{"compound": "intermetallic FeNi2Pt", "space_group": "I4/mmm", "method": "r²SCAN+rVV10", "density [g/cm³]": 12.63, "energy above competing phases [meV/atom]": 51, "cohesive energy [eV/atom]": 5.40, "states at Fermi level [per eV per atom]": 0.87}